{"compound": "CaLa4Y15", "space_group": "P4/mmm", "method": "r2SCAN meta-GGA", "number of 5d electrons per lanthanum atom in filled states": 2.6, "band center ε_5d − EF of occupied La states [eV]": -1.02, "number of 4f electrons per lanthanum atom in filled states": 0.1, "band center ε_4f − EF of occupied La states [eV]": -0.59, "number of 4d electrons per yttrium atom in filled states": 2.0, "band center ε_4d − EF of occupied Y states [eV]": -0.91}